DFT results

Crystal; Symmetry; Case; Theory; Remark; Result
Li₂Ga₂SSe₃; C2; -; DFT-PBEsol; without LO-TO splitting; highest optical phonon frequency at Γ 372 1/cm
Ge3Si; P-4m2; -; optPBE-vdW; -; calculated Eg 0.15 eV
Cs₂Ta₂TeSSe₄; P1; in the Cs₂V₂TeSSe₄ lattice; DFT-PBEsol; -; "mean distance to the closest neighbouring atom 2.648 Å; mean bond length between the Ta site and its 5 nearest neighbours 2.522 Å"
MgZn₃STe₃; Pm; -; hybrid DFT (HSE06); -; "a 7.371 Å; lattice parameter b 4.260 Å; lattice parameter c 7.437 Å; density 4.781 g/cm³; mean distance to the closest neighbouring atom 2.530 Å; conventional unit cell angle β 109.1 °"
TiTaVC2; C2; -; optB88-vdW; -; calculated Eg 0.00 eV
NbZr₂Zn₃; P4/mmm; -; DFT-PBEsol; -; volume per atom 17.1 Å³/atom
NiAs-type aluminum phosphide; -; -; PET-OMat-S (machine-learned potential); without LO-TO splitting; highest optical phonon frequency at Γ 396 1/cm
MgCdZnSe₃; R3m; -; DFT-PBEsol; -; calculated Eg 1.06 eV